Q: What does r²SCAN ΔSCF on r²SCAN+rVV10 geometries give for a surface Ga atom (bonded to 3 O, and to N of the adsorbate; 0.2 Å below the adsorbate-free surface's top heavy atom; one of 3 alike) beside intact adsorbed HfCp(NMe2)3 on clean β-Ga<sub>2</sub>O<sub>3</sub>(010) slab (areal coverage of 0.73 per square nanometer) (remark: its lab check passed, but had no case like this; the surface is metastable, as it has a lower form; partly dissociated, with a bond stretched by over 18%; a bond of the surface opens)?
A: The core-level Ga 2p3/2 binding-energy shift (relative to the substrate's own line) is -0.12 eV, the initial-state part of the Ga 2p3/2 shift (relative to the substrate's own line) is 0.13 eV and the final-state (screening) part of the Ga 2p3/2 shift (relative to the substrate's own line) is -0.25 eV.